Computed values

Calculations on beta-silicon nitride(0001) surface in #176 (slab thickness = 5.8 Å) with BLYP yield a valence band maximum below the vacuum level of 5.82 eV. With DFT (LDA), we obtain for M'-yttrium tantalate(010) surface in #13 (slab thickness = 11.1 Å) a valence band maximum below the vacuum level of 7.68 eV. In experiments on SiO2 (amorphous), the ionisation energy is 9.4 eV. Calculations on α-cristobalite silica(001) surface in #96 (slab thickness = 8.8 Å) with DFT-HSE06 yield a valence band maximum below the vacuum level of 9.33 eV. With HSE06@PBE, we obtain for a 2D sheet of P1 S3 Sn1 in #148 (1 layer thick) a valence band maximum below the vacuum level of 6.18 eV. With rVV10, we obtain for a 2D sheet of Ge1 O3 Ti1 in #148 (2 monolayers) a valence band maximum below the vacuum level of 5.53 eV. In experiments on ZnSe (phase not stated), the ionisation energy is 6.82 eV (photothreshold). Calculations on wurtzite zinc selenide(10-10) surface (slab thickness = 10.5 Å) with DFT-PBE yield a valence band maximum below the vacuum level of 5.69 eV. Calculations on a 2D sheet of ordered GaTe0.25S0.75 with HSE06@PBE (remark: doubtful) yield a valence band maximum below the vacuum level of 6.04 eV. With DFT-HSE06, we obtain for a neutral Ga vacancy in a sheet of GaS (36-atom cell) (remark: doubtful) a valence band maximum below the vacuum level of 6.61 eV. With PBE0@PBE, we obtain for Ba2 F3 H1(11-20) surface in #160 (slab thickness = 8.7 Å) a valence band maximum below the vacuum level of 5.26 eV. In the lab, SnO (P4/nmm) shows an ionisation energy of 4.65 eV (film, p-type, measured in air, photoelectron spectroscopy in air). Calculations on a 2D sheet of tin monoxide (SnO) in #31 (3 monolayers) with r2SCAN+rVV10 yield a valence band maximum below the vacuum level of 5.32 eV. With PBE+D3(BJ), we obtain for a 2D sheet of Pt1 S2 Se2 Zr1 in #6 (4 monolayers) (remark: doubtful) a valence band maximum below the vacuum level of 5.10 eV. With DFT-HSE06, we obtain for a 2D sheet of Bi4 S1 Sb2 Te8 in #12 (1 layer thick) a valence band maximum below the vacuum level of 5.50 eV.